Calculated properties

Formula	Symmetry	Theory	Result
trigonal SnIn4Te7	P-3m1	r²SCAN+rVV10	lowest Γ-point phonon frequency excluding acoustic modes (imaginary reported as negative) -43.17 cm^-1
orthorhombic BaCaZr2O6	Imm2	HSE06 hybrid DFT	calculated E_gap 5.27 eV